Computed values

CdKClBr2 (space group P21/m, No. 11) was studied in r²SCAN+D3(BJ)-ATM, where its average electron effective mass equals 0.40 m_0.
Within r2SCAN meta-GGA, Na2Cs2PoTe (space group Imma, No. 74) is found to have an average electron effective mass of 0.23 m_0.
YCa2SbO6 (space group R3) was studied in r2SCAN meta-GGA, where its average electron effective mass equals 0.48 m_0.
Within r2SCAN meta-GGA, La2Ga2Te3Se (space group Pm) is found to have an average electron effective mass of 0.59 m_0.
Within r2SCAN meta-GGA, V2NbTaO10 (space group Amm2, No. 38) (remark: doubtful) is found to have an average electron effective mass of 1.18 m_0.
CaSrAsCl (space group R3m, No. 160) was studied in TASK, where its average electron effective mass equals 0.50 m_0.
Within r2SCAN meta-GGA, InKMg2S4 (space group I-42m, No. 121) is found to have an average electron effective mass of 0.28 m_0.
Mg3AsCl3 (space group Pm-3m, No. 221) was studied in N12, where its average electron effective mass equals 0.35 m_0.
Within DFT (PBEsol), HgCdMgTe3 (space group P-4m2, No. 115) is found to have an average electron effective mass of 0.06 m_0.
Bi2Ca3Ba3SbH3 (space group R32, No. 155) was studied in SCAN+rVV10, where its average electron effective mass equals 0.29 m_0.
Within r2SCAN meta-GGA, BiCs2YSeS3 (space group Pm, No. 6) is found to have an average electron effective mass of 0.40 m_0.
Within DFT (PBEsol), YIn3Sb2Se6 (space group Cm, No. 8) (remark: doubtful) is found to have an average electron effective mass of 0.21 m_0.